DFT results

- MnCo2Ni9 (P4/mmm): r2SCAN meta-GGA local magnetic moment on Mn 3.57 μ_B, local magnetic moment on Co 2.11 μ_B
- Ba7Au5 (C2/m): r2SCAN meta-GGA plasma frequency ω_p 2.03 eV, rms electron group velocity at E_F 3.15 ×10⁵ m/s, resistivity–mean free path product (ρλ) 40.4 ×10⁻¹⁶ Ω m², min. plasma freq. 1.75 eV, maximum plasma frequency 2.22 eV, ρλ along the most favorable axis 33.6 ×10⁻¹⁶ Ω m²
- BaSrVS4 (P21/m): r²SCAN+rVV10 mean Bader atomic volume of barium 26.9 Å³, mean Bader atomic volume of strontium 18.8 Å³, mean Bader atomic volume of vanadium 10.0 Å³, mean Bader atomic volume of sulfur 31.4 Å³
- C8H12N6O7 (P21): r²SCAN+rVV10 volume 9 Å³/atom
- MnRu2 (C2/m): r2SCAN meta-GGA V_zz at the Mn nucleus 1.55 ×10²¹ V/m², EFG asymmetry parameter η at the Mn site 0.89, size of the Mn NMR quadrupolar coupling C_Q 12.4 MHz, highest nuclear quadrupole resonance frequency of manganese 3.33 MHz
- cubic double perovskite caesium silver antimony iodide: r²SCAN+rVV10 number of electrons in occupied 5p states per Cs atom 6.0, Cs 5p-band center vs. VBM (occupied states) -8.39 eV, number of electrons in occupied 4d states per Ag atom 9.8, Ag 4d-band center vs. VBM (occupied states) -3.81 eV, number of electrons in occupied 5s states per Sb atom 2.0, Sb 5s-band center vs. VBM (occupied states) -8.82 eV
- Sr2NiRuO6 (P4/mnc): r²SCAN+U avg. Bader charge (Sr) 1.64 e, avg. Bader charge (Ni) 1.41 e, avg. Bader charge (Ru) 2.22 e, avg. Bader charge (O) -1.15 e
- MgBi2 (I4/mmm): r²SCAN+rVV10 DOS at E_F with SOC 0.50 per eV per atom
- YGe2TaO8 (I-4m2): HSE06 hybrid DFT calculated bandgap 5.4 eV
- TiWRe (Cmcm): r2SCAN meta-GGA V_zz at the Ti nucleus -1.10 ×10²¹ V/m², EFG asymmetry parameter η at the Ti site 0.24, size of the Ti NMR quadrupolar coupling C_Q 6.56 MHz, highest nuclear quadrupole resonance frequency of titanium 1.40 MHz, V_zz at the W nucleus 3.66 ×10²¹ V/m², EFG asymmetry parameter η at the W site 0.10
- LaYSb2 (R-3m): r²SCAN+rVV10 mean Bader atomic volume of lanthanum 24.0 Å³, mean Bader atomic volume of yttrium 17.2 Å³, mean Bader atomic volume of antimony 43.6 Å³
- Sc8N5 (R-3m): r2SCAN meta-GGA ρλ product along the least favorable axis 151 ×10⁻¹⁶ Ω m²
- RbAgYCl5 (C2/c): r²SCAN+rVV10 energy above the convex hull 52 meV atom⁻¹, energy of cohesion 3.95 eV atom⁻¹, mass density 3.21 g/cm3
- AgPF6 (R-3): r2SCAN meta-GGA effective mass of conduction electrons within the a–b plane 0.66 m_0, m_e* along c 0.63 m_0
- CaCu4Sb2 (R-3m): r2SCAN meta-GGA DOS at E_F with SOC 0.25 per eV per atom
- Y3AsP2 (I4/mmm): r2SCAN meta-GGA number of electrons in occupied 4d states per Y atom 1.9, number of electrons in occupied 4s states per As atom 1.5, centre of gravity of the occupied As 4s states with respect to the Fermi energy -10.32 eV, number of electrons in occupied 4p states per As atom 4.0, centre of gravity of the occupied As 4p states with respect to the Fermi energy -2.19 eV, number of electrons in occupied 3p states per P atom 4.0
- Cs3VBr6 (R-3c): r²SCAN+U+rVV10 V–Br nearest-neighbor distance 2.57 Å, Cs–Br nearest-neighbor distance 3.57 Å
- K6Pd3Br4Cl8 (Amm2): r²SCAN+rVV10 m_e* 0.90 m_0
- CuAsTe2 (Pnma): r²SCAN+rVV10 Pugh's ductility index (B/G) 2.15, speed of longitudinal sound waves 3.21 km/s, S-wave velocity V_S 1.72 km/s, average acoustic velocity 1.92 km/s, Debye temperature 192 K, minimum phonon thermal conductivity 0.42 W/(m·K)
- MoRu3P2 (Pmc21): r2SCAN meta-GGA imaginary dielectric function ε_2 (interband only) at 0.5 eV 22, imaginary dielectric function ε_2 (interband only) at 0.75 eV 47, imaginary dielectric function ε_2 (interband only) at 1 eV 39, imaginary dielectric function ε_2 (interband only) at 1.25 eV 35, imaginary dielectric function ε_2 (interband only) at 1.5 eV 40, imaginary dielectric function ε_2 (interband only) at 2 eV 35
- Zr2AlSb3 (P-4m2): r2SCAN meta-GGA elastic shear modulus 66.1 GPa, elastic modulus 162 GPa, ν 0.22, mass density 7.00 g/cm3, bulk modulus 97.0 GPa, elastic anisotropy index Aᵁ 0.25
- Cs3Mg2H7 (I4/mmm): r2SCAN meta-GGA Mg–H nearest-neighbor distance 1.94 Å, Cs–H nearest-neighbor distance 3.02 Å
- BaSr2Hf2O7 (I4/mmm): r²SCAN shifted to the HSE06 gap direct absorption edge (α = 1 μm⁻¹) 5.87 eV, calculated energy difference ΔE (absorption onset minus band gap) 0.71 eV, direct absorption edge (α = 10 μm⁻¹) 6.15 eV, linear absorption coefficient (direct transitions, 589 nm) 0.00 per μm, photovoltaic efficiency limit of a 0.5 μm film from direct optical transitions 0.0 %
- Mn2VGa (Fm-3m): r2SCAN meta-GGA fractional change in magnetic moment per fractional change in volume 1.00, bulk modulus 103 GPa